ZnSe2 in P-421m | HSE06 | calculated electronic band gap 1.9 eV
CuCr2O4 in I41/amd, temperature: 300, mass of: Cu, mass: 8.0 | Boltzmann equation in r2SCAN+U, with Cu's mass set to 8 | r2SCAN+U BTE mode-averaged phonon linewidth normalized by frequency at 300 K with mass substitution on one element 2.05 % | relative coherence contribution to the lattice thermal conductivity at 300 K (BTE, r2SCAN+U, mass of one element modified) 4.00 % | 4ph share of the total scattering rate of heat-carrying phonons at 300 K (r2SCAN+U phonon BTE, mass substitution on one element) 7.4 % | phonon MFP at 50% κL accumulation at 300 K from the r2SCAN+U BTE with the atomic mass of one element modified 82.0 nm
Hägg carbide (Fe5C2), (20-1) face | r²SCAN | surface formation energy 2.2 J m-2
Cd2ZnTe2S in Cmc21, no. 36 | HSE06 | calculated electronic band gap 1.9 eV
Sc6Co2H in P21/c, no. 14, (001) face, without spin polarization | r²SCAN | E_vac − EF 2.9 eV
HfTiC2 in R-3m, no. 166 | r2SCAN, intrinsic part, bands filled at 300 K | r2SCAN spin Hall conductivity with spin polarization parallel to the spin current 4 ħ/e S/cm | spin Hall conductivity (r2SCAN) -300 ħ/e S/cm
Al2GeTe in I-42d | r2SCAN+rVV10 | shear modulus of elasticity 33 GPa | Young's modulus E 82 GPa
CaSnO3 in Pnma, no. 62 | r²SCAN | highest directional κL at 300 K (r2SCAN) 7.06 W/m·K